Computed values

When RbBe2(BO3)F2 in R32, no. 155 is calculated with r2SCAN shifted to the HSE06 gap, the onset of direct absorption at 1 per μm is 8.62 eV, the calculated onset above band gap is 0.68 eV, the onset of direct absorption at 10 per μm is 9.72 eV, the direct absorption at 589 nm is 0.00 per μm and the efficiency of an ideal solar cell 0.5 μm thick by direct absorption is 0.0 %.

We ran r2SCAN shifted to the HSE06 gap on CsCdPdF5 in Imma, no. 74 and found that its onset of direct absorption at 1 per μm is 4.32 eV, its calculated onset above band gap is 1.24 eV, its onset of direct absorption at 10 per μm is 6.08 eV, its direct absorption at 589 nm is 0.00 per μm and its efficiency of an ideal solar cell 0.5 μm thick by direct absorption is 1.0 %.

We ran r2SCAN+U shifted to the HSE06 gap on NaLaNiWO6 in P2_1/m, no. 11 and found that its onset of direct absorption at 1 per μm is 4.59 eV, its calculated onset above band gap is 0.08 eV, its onset of direct absorption at 10 per μm is 4.77 eV, its direct absorption at 589 nm is 0.00 per μm and its efficiency of an ideal solar cell 0.5 μm thick by direct absorption is 0.0 %.

We ran r2SCAN+rVV10 shifted to the HSE06 gap on C12H16O2 in P2_1/c, no. 14 and found that its onset of direct absorption at 1 per μm is 5.20 eV, its calculated onset above band gap is 0.17 eV, its onset of direct absorption at 10 per μm is 6.76 eV, its direct absorption at 589 nm is 0.00 per μm and its efficiency of an ideal solar cell 0.5 μm thick by direct absorption is 0.0 %.

When Na6SnO5 in I4mm, no. 107 is calculated with r2SCAN shifted to the HSE06 gap, the onset of direct absorption at 1 per μm is 4.01 eV, the calculated onset above band gap is 0.57 eV, the onset of direct absorption at 10 per μm is 4.45 eV, the direct absorption at 589 nm is 0.00 per μm and the efficiency of an ideal solar cell 0.5 μm thick by direct absorption is 0.0 %.

We ran r2SCAN+rVV10 shifted to the HSE06 gap on C11H15NO2 in P2_1, no. 4 and found that its onset of direct absorption at 1 per μm is 5.38 eV, its calculated onset above band gap is 0.07 eV, its onset of direct absorption at 10 per μm is 5.63 eV, its direct absorption at 589 nm is 0.00 per μm and its efficiency of an ideal solar cell 0.5 μm thick by direct absorption is 0.0 %.

When SrV(PO4)2 in C2/m, no. 12 is calculated with r2SCAN+U shifted to the HSE06 gap, the onset of direct absorption at 1 per μm is 3.90 eV, the calculated onset above band gap is 0.76 eV, the onset of direct absorption at 10 per μm is 4.10 eV, the direct absorption at 589 nm is 0.00 per μm and the efficiency of an ideal solar cell 0.5 μm thick by direct absorption is 0.8 %.

We ran r2SCAN+rVV10 shifted to the HSE06 gap on C6H5NO4S in P21/c and found that its onset of direct absorption at 1 per μm is 3.33 eV, its calculated onset above band gap is 0.00 eV, its onset of direct absorption at 10 per μm is 3.46 eV, its direct absorption at 589 nm is 0.00 per μm and its efficiency of an ideal solar cell 0.5 μm thick by direct absorption is 2.1 %.

We ran r2SCAN+U+rVV10 shifted to the HSE06 gap on Rb3Na3MnBr8 in R-3m, no. 166 and found that its onset of direct absorption at 1 per μm is 5.23 eV, its calculated onset above band gap is 0.68 eV, its onset of direct absorption at 10 per μm is 5.88 eV, its direct absorption at 589 nm is 0.00 per μm and its efficiency of an ideal solar cell 0.5 μm thick by direct absorption is 0.0 %.

We ran r2SCAN shifted to the HSE06 gap on Cd(OH)F in P212121 and found that its onset of direct absorption at 1 per μm is 4.61 eV, its calculated onset above band gap is 0.81 eV, its onset of direct absorption at 10 per μm is 5.72 eV, its direct absorption at 589 nm is 0.00 per μm and its efficiency of an ideal solar cell 0.5 μm thick by direct absorption is 0.0 %.

We ran r2SCAN+U shifted to the HSE06 gap on Sr3Cr(BO3)3 in R-3 and found that its onset of direct absorption at 1 per μm is 4.97 eV, its calculated onset above band gap is 0.10 eV, its onset of direct absorption at 10 per μm is 6.33 eV, its direct absorption at 589 nm is 0.00 per μm and its efficiency of an ideal solar cell 0.5 μm thick by direct absorption is 0.0 %.

We ran r2SCAN+rVV10 shifted to the HSE06 gap on C4H9NO2 in C2/c, no. 15 and found that its onset of direct absorption at 1 per μm is 6.98 eV, its calculated onset above band gap is 0.20 eV, its onset of direct absorption at 10 per μm is 7.78 eV, its direct absorption at 589 nm is 0.00 per μm and its efficiency of an ideal solar cell 0.5 μm thick by direct absorption is 0.0 %.

We ran r2SCAN shifted to the HSE06 gap with spin–orbit coupling on Pb(OH)I in Pnma, no. 62 and found that its onset of direct absorption at 1 per μm is 3.21 eV, its calculated onset above band gap is 0.13 eV, its onset of direct absorption at 10 per μm is 3.35 eV, its direct absorption at 589 nm is 0.00 per μm and its efficiency of an ideal solar cell 0.5 μm thick by direct absorption is 2.6 %.

When CsNaTe in P4/nmm, no. 129 is calculated with r2SCAN+rVV10 shifted to the HSE06 gap, the onset of direct absorption at 1 per μm is 3.03 eV, the calculated onset above band gap is 0.13 eV, the onset of direct absorption at 10 per μm is 3.60 eV, the direct absorption at 589 nm is 0.00 per μm and the efficiency of an ideal solar cell 0.5 μm thick by direct absorption is 4.0 %.

When C28H30N4O14S2 in P-1 is calculated with r2SCAN+rVV10 shifted to the HSE06 gap, the onset of direct absorption at 1 per μm is 4.27 eV, the calculated onset above band gap is 0.03 eV, the onset of direct absorption at 10 per μm is 4.33 eV, the direct absorption at 589 nm is 0.00 per μm and the efficiency of an ideal solar cell 0.5 μm thick by direct absorption is 0.0 %.

When C22H28Cd2Cl2N4O6 in P-1 is calculated with r2SCAN+rVV10 shifted to the HSE06 gap, the onset of direct absorption at 1 per μm is 4.64 eV, the calculated onset above band gap is 0.00 eV, the onset of direct absorption at 10 per μm is 4.65 eV, the direct absorption at 589 nm is 0.00 per μm and the efficiency of an ideal solar cell 0.5 μm thick by direct absorption is 0.0 %.

When Ag3Mg2F7 in I4/mmm, no. 139 is calculated with r2SCAN shifted to the HSE06 gap, the onset of direct absorption at 1 per μm is 4.40 eV, the calculated onset above band gap is 0.80 eV, the onset of direct absorption at 10 per μm is 6.26 eV, the direct absorption at 589 nm is 0.00 per μm and the efficiency of an ideal solar cell 0.5 μm thick by direct absorption is 0.0 %.

We ran r2SCAN+U shifted to the HSE06 gap on 2H-AgCoO2 in P63/mmc and found that its onset of direct absorption at 1 per μm is 3.52 eV, its calculated onset above band gap is 0.77 eV, its onset of direct absorption at 10 per μm is 3.66 eV, its direct absorption at 589 nm is 0.00 per μm and its efficiency of an ideal solar cell 0.5 μm thick by direct absorption is 0.9 %.

When LiTaTeO6 in R3, no. 146 is calculated with r2SCAN shifted to the HSE06 gap, the onset of direct absorption at 1 per μm is 4.69 eV, the calculated onset above band gap is 0.39 eV, the onset of direct absorption at 10 per μm is 5.23 eV, the direct absorption at 589 nm is 0.00 per μm and the efficiency of an ideal solar cell 0.5 μm thick by direct absorption is 0.0 %.

We ran r2SCAN+U shifted to the HSE06 gap on CaNiF5 in P21/c and found that its onset of direct absorption at 1 per μm is 3.75 eV, its calculated onset above band gap is 0.24 eV, its onset of direct absorption at 10 per μm is 5.16 eV, its direct absorption at 589 nm is 0.00 per μm and its efficiency of an ideal solar cell 0.5 μm thick by direct absorption is 0.5 %.

When Zn3Ga2(SeO3)6 in P2_1/c, no. 14 is calculated with r2SCAN shifted to the HSE06 gap, the onset of direct absorption at 1 per μm is 5.68 eV, the calculated onset above band gap is 0.08 eV, the onset of direct absorption at 10 per μm is 5.91 eV, the direct absorption at 589 nm is 0.00 per μm and the efficiency of an ideal solar cell 0.5 μm thick by direct absorption is 0.0 %.

When KPb2(CO3)2F in P6_3/mmc, no. 194 is calculated with r2SCAN shifted to the HSE06 gap with spin–orbit coupling, the onset of direct absorption at 1 per μm is 4.78 eV, the calculated onset above band gap is 0.65 eV, the onset of direct absorption at 10 per μm is 4.90 eV, the direct absorption at 589 nm is 0.00 per μm and the efficiency of an ideal solar cell 0.5 μm thick by direct absorption is 0.0 %.

We ran r2SCAN+rVV10 shifted to the HSE06 gap on SrPb2Br6 in R-3m and found that its onset of direct absorption at 1 per μm is 3.89 eV, its calculated onset above band gap is 0.55 eV, its onset of direct absorption at 10 per μm is 4.52 eV, its direct absorption at 589 nm is 0.00 per μm and its efficiency of an ideal solar cell 0.5 μm thick by direct absorption is 0.5 %.

When C10H4Br4N2 in P-1, no. 2 is calculated with r2SCAN+rVV10 shifted to the HSE06 gap, the onset of direct absorption at 1 per μm is 4.64 eV, the calculated onset above band gap is 0.11 eV, the onset of direct absorption at 10 per μm is 4.67 eV, the direct absorption at 589 nm is 0.00 per μm and the efficiency of an ideal solar cell 0.5 μm thick by direct absorption is 0.0 %.

When Li2AcRhH8 in P-3m1, no. 164 is calculated with r2SCAN shifted to the HSE06 gap, the onset of direct absorption at 1 per μm is 3.35 eV, the calculated onset above band gap is 0.44 eV, the onset of direct absorption at 10 per μm is 3.98 eV, the direct absorption at 589 nm is 0.00 per μm and the efficiency of an ideal solar cell 0.5 μm thick by direct absorption is 1.7 %.

When Rb2UF6 in Cmcm, no. 63 is calculated with r2SCAN+U shifted to the HSE06 gap, the onset of direct absorption at 1 per μm is 3.48 eV, the calculated onset above band gap is 0.05 eV, the onset of direct absorption at 10 per μm is 6.94 eV, the direct absorption at 589 nm is 0.00 per μm and the efficiency of an ideal solar cell 0.5 μm thick by direct absorption is 0.6 %.

We ran r2SCAN+U+rVV10 shifted to the HSE06 gap on RbLiCoBr4 in P2_1/m, no. 11 and found that its onset of direct absorption at 1 per μm is 4.20 eV, its calculated onset above band gap is 0.34 eV, its onset of direct absorption at 10 per μm is 4.89 eV, its direct absorption at 589 nm is 0.00 per μm and its efficiency of an ideal solar cell 0.5 μm thick by direct absorption is 0.0 %.

When CdC12N2H10Br2 in P-1, no. 2 is calculated with r2SCAN+rVV10 shifted to the HSE06 gap, the onset of direct absorption at 1 per μm is 3.19 eV, the calculated onset above band gap is 0.00 eV, the onset of direct absorption at 10 per μm is 3.25 eV, the direct absorption at 589 nm is 0.00 per μm and the efficiency of an ideal solar cell 0.5 μm thick by direct absorption is 2.9 %.

We ran r2SCAN shifted to the HSE06 gap with spin–orbit coupling on HfAt2O7 in Cmcm, no. 63 and found that its onset of direct absorption at 1 per μm is 3.18 eV, its calculated onset above band gap is 0.09 eV, its onset of direct absorption at 10 per μm is 3.27 eV, its direct absorption at 589 nm is 0.00 per μm and its efficiency of an ideal solar cell 0.5 μm thick by direct absorption is 2.8 %.

We ran r2SCAN shifted to the HSE06 gap on K4Cm2(CO3)3F4 in C2, no. 5 and found that its onset of direct absorption at 1 per μm is 6.22 eV, its calculated onset above band gap is 0.07 eV, its onset of direct absorption at 10 per μm is 6.58 eV, its direct absorption at 589 nm is 0.00 per μm and its efficiency of an ideal solar cell 0.5 μm thick by direct absorption is 0.0 %.

When CuVF6 in P-1, no. 2 is calculated with r2SCAN shifted to the HSE06 gap, the onset of direct absorption at 1 per μm is 3.41 eV, the calculated onset above band gap is 0.00 eV, the onset of direct absorption at 10 per μm is 3.52 eV, the direct absorption at 589 nm is 0.00 per μm and the efficiency of an ideal solar cell 0.5 μm thick by direct absorption is 1.6 %.

We ran r2SCAN shifted to the HSE06 gap on BaScPuO6 in P-31c, no. 163 and found that its onset of direct absorption at 1 per μm is 3.24 eV, its calculated onset above band gap is 0.11 eV, its onset of direct absorption at 10 per μm is 3.61 eV, its direct absorption at 589 nm is 0.00 per μm and its efficiency of an ideal solar cell 0.5 μm thick by direct absorption is 2.5 %.